{"compound": "γ-TiCu", "method": "HSE06 hybrid DFT", "remark": "without LO-TO splitting", "ω_max(Γ) [cm^-1]": 320}
{"compound": "V4GaGe", "space_group": "P4/mmm", "system": "-1% biaxial strain in the (001) plane", "method": "SevenNet-l3i5 (machine-learned potential)", "remark": "without LO-TO splitting", "ω_max(Γ) [cm^-1]": 292}
{"compound": "Ti2SiC", "space_group": "P4/mmm", "system": "+0.5% uniaxial strain along [100]", "method": "HSE06 hybrid DFT", "lowest optical phonon frequency at Γ (imaginary shown as negative) [cm^-1]": -83.52}
{"compound": "Hf3PtS3Se5", "space_group": "P3m1", "system": "biaxially strained by +1% in the (0001) plane", "method": "DFT-LDA", "calculated bandgap energy [eV]": 0.2}